Computed values

Formula & System & Theory & Remark & Result \\
\hline
gaseous SnCl3(StBu)⁻ & doublet, anion of: (tert-butanethiolato)trichlorotin & ωB97X-D3(BJ) & - & E$_{ZPE}$ 3.463 eV \\
gaseous BHF⁺ & singlet, cation of: fluorohydridoboron & ωB97X-D3(BJ) & - & E$_{ZPE}$ 0.370 eV \\
gaseous HfF2Cl2⁺ & doublet, cation of: dichlorodifluorohafnium & ωB97X-D3(BJ) & - & E$_{ZPE}$ 0.169 eV; lowest harmonic vibrational frequency 77 cm^-1; highest harmonic frequency ω$_{max}$ 723 cm^-1 \\
gaseous Ta(O)Me3⁺ & doublet, cation of: trimethyloxotantalum & ωB97X-D3(BJ) & - & E$_{ZPE}$ 2.856 eV \\
gaseous Ga(NMe3) & name: (trimethylamine)gallium & ωB97X-D3(BJ) & - & E$_{ZPE}$ 3.331 eV \\
gaseous FeCp(NH2)⁻ & quartet, anion of: amido(cyclopentadienyl)iron & ωB97X-D3(BJ) & - & E$_{ZPE}$ 2.860 eV \\
gaseous Fe(O2CH) & name: (formato)iron & ωB97X-D3(BJ) & a ground state's spin is unsure & E$_{ZPE}$ 0.632 eV; lowest harmonic vibrational frequency 222 cm^-1; highest harmonic frequency ω$_{max}$ 3081 cm^-1 \\
gaseous Ni(CO)3(SMe2)⁺ & doublet, cation of: tricarbonyl(dimethyl sulfide)nickel & ωB97X-D3(BJ) & - & E$_{ZPE}$ 2.748 eV \\
gaseous BEt & name: ethylboron & ωB97X-D3(BJ) & - & E$_{ZPE}$ 1.768 eV; lowest harmonic vibrational frequency 165 cm^-1; highest harmonic frequency ω$_{max}$ 3149 cm^-1 \\
gaseous GaH(NH2) & name: amidohydridogallium & ωB97X-D3(BJ) & - & E$_{ZPE}$ 0.831 eV; lowest harmonic vibrational frequency 251 cm^-1; highest harmonic frequency ω$_{max}$ 3716 cm^-1 \\
gaseous MnBr2⁻ & quintet, anion of: manganese dibromide & ωB97X-D3(BJ) & - & E$_{ZPE}$ 0.040 eV \\
gaseous CuF2 & name: copper difluoride & ωB97X-D3(BJ) & - & E$_{ZPE}$ 0.108 eV \\
gaseous GeCl3(dmae) & name: trichloro(2-dimethylaminoethoxy)germane & ωB97X-D3(BJ) & - & E$_{ZPE}$ 4.153 eV \\
gaseous InCl2(NMe3)⁺ & singlet, cation of: dichloro(trimethylamine)indium & ωB97X-D3(BJ) & - & E$_{ZPE}$ 3.447 eV \\
gaseous TiF4 & name: titanium tetrafluoride & ωB97X-D3(BJ) & - & E$_{ZPE}$ 0.261 eV; lowest harmonic vibrational frequency 189 cm^-1; highest harmonic frequency ω$_{max}$ 809 cm^-1 \\
gaseous Nb(NtBu)(NEt2)2⁺ & singlet, rearranged, cation of: (tert-butylimido)bis(diethylamido)niobium & ωB97X-D3(BJ) & - & E$_{ZPE}$ 11.105 eV \\
gaseous TiCl3(OCH2CF3) & name: trichloro(2,2,2-trifluoroethoxo)titanium & ωB97X-D3(BJ) & - & E$_{ZPE}$ 1.430 eV \\
gaseous NiOF & name: fluorooxonickel & ωB97X-D3(BJ) & - & E$_{ZPE}$ 0.116 eV \\
gaseous SiF4⁻ & doublet, anion of: silicon tetrafluoride & ωB97X-D3(BJ) & the ion is at best metastable & E$_{ZPE}$ 0.272 eV; lowest harmonic vibrational frequency 186 cm^-1; highest harmonic frequency ω$_{max}$ 795 cm^-1 \\
gaseous Hf(NH2)4⁺ & doublet, cation of: tetraamidohafnium & ωB97X-D3(BJ) & - & E$_{ZPE}$ 2.668 eV \\
gaseous CuCp(NCMe)⁻ & doublet, rearranged, anion of: (acetonitrile)(cyclopentadienyl)copper & ωB97X-D3(BJ) & - & E$_{ZPE}$ 3.446 eV \\
gaseous Ge(vinyl)3⁻ & singlet, anion of: trivinylgermanium & ωB97X-D3(BJ) & - & E$_{ZPE}$ 3.392 eV \\
gaseous SiH(OMe)⁻ & doublet, anion of: hydrido(methoxo)silicon & ωB97X-D3(BJ) & - & E$_{ZPE}$ 1.289 eV; lowest harmonic vibrational frequency 82 cm^-1; highest harmonic frequency ω$_{max}$ 3018 cm^-1 \\
gaseous CH2Br⁻ & singlet, anion of: bromomethyl radical & ωB97X-D3(BJ) & - & E$_{ZPE}$ 0.606 eV \\
gaseous WMe4⁻ & doublet, anion of: tetramethyltungsten & ωB97X-D3(BJ) & - & E$_{ZPE}$ 3.727 eV \\
gaseous GeOBr⁺ & singlet, rearranged, cation of: bromooxogermanium & ωB97X-D3(BJ) & - & E$_{ZPE}$ 0.095 eV \\
gaseous W(CF3)F5⁺ & doublet, rearranged, cation of: pentafluoro(trifluoromethyl)tungsten & ωB97X-D3(BJ) & - & E$_{ZPE}$ 0.741 eV \\
gaseous LaCl3(SMe2)⁺ & doublet, cation of: trichloro(dimethyl sulfide)lanthanum & ωB97X-D3(BJ) & - & E$_{ZPE}$ 2.191 eV \\
gaseous MoCl3Br2⁻ & triplet, anion of: dibromotrichloromolybdenum & ωB97X-D3(BJ) & - & E$_{ZPE}$ 0.153 eV; lowest harmonic vibrational frequency 65 cm^-1; highest harmonic frequency ω$_{max}$ 426 cm^-1 \\
gaseous BMe2(SiCl3)⁺ & doublet, cation of: dimethyl(trichlorosilyl)borane & ωB97X-D3(BJ) & - & E$_{ZPE}$ 2.231 eV \\
gaseous GaMe2(OAc)⁻ & doublet, rearranged, anion of: (acetato)dimethylgallium & ωB97X-D3(BJ) & the ion is at best metastable & E$_{ZPE}$ 3.310 eV \\
gaseous BMe2(NCO)⁺ & doublet, cation of: (isocyanato)dimethylborane & ωB97X-D3(BJ) & - & E$_{ZPE}$ 2.411 eV \\